Simulation summary

C20H14N4 (P-1), under 3 GPa by GLLB-SC => calculated band gap 2.72 eV
SrPb2Sb2 (R-3m) by LAK => calculated band gap 0.00 eV
CoVGe (P63mc) by AM05 => calculated band gap 0.00 eV
C4H5IN2O (P-1), -3% biaxial strain parallel to (010) by HSE06+D3 => calculated band gap 4.64 eV
W2MoSiC4 (P3m1) by r2SCAN-L => calculated band gap 0.00 eV
Hf3Pt2S7Se3 (P3m1) by GLLB-SC => calculated band gap 0.52 eV
MgZrPd2 (P4/mmm) by DFT (r2SCAN) => calculated band gap 0.00 eV
TiSTe (P3m1), under biaxial strain of +3.6% in the (0001) plane, other dimensions fixed by HSE06+D3(BJ) => calculated band gap 0.25 eV
NiSr3N2O (P4/mmm) by SOGGA (remark: not the ground state) => calculated band gap 0.00 eV
rock-salt GaTe (Fm-3m), +1.5% uniaxial strain along [001], other dimensions held by hybrid DFT (HSE06) => calculated band gap 0.00 eV [experiment: unstrained GaTe (monoclinic, C2/m): band gap 1.7 eV]
K2LaYO4 (P2/m) by optB88-vdW => calculated band gap 3.59 eV
Mn2MoMgB4 (Pmmm) by DFT (PBEsol) => calculated band gap 0.00 eV